{"compound": "atomic Cu incorporated interstitially in silicon-rich a-SiN:H ([H] = 13 at.%)", "system": "charge +1, mean over cells", "method": "RPA on r²SCAN's orbitals", "remark": "not checked against measurements; the glass is a bond-switching model; from 1 of 2 cells", "change from r2SCAN in the barrier to migrate 10 Å from its lowest site [eV]": 0.53}
{"compound": "an extra Na atom in amorphous La2O3", "system": "charge +1, mean over cells", "method": "RPA on r²SCAN's orbitals", "remark": "not checked against measurements; a learned potential made the glass; a lower path may be missing; from 1 of 3 cells", "change from r2SCAN in the barrier to migrate 10 Å from its lowest site [eV]": 0.20}